Simulation summary

Co23Rh24PdAs24 (space group Pm) / r2SCAN / compression modulus 200 GPa
Nb2B3 (space group Cmcm) / r2SCAN / compression modulus 287 GPa
LiSb2Te4 (space group R-3m) / r2SCAN+D4 / compression modulus 31 GPa
PdAg2S (space group Cmcm) / r2SCAN / compression modulus 84 GPa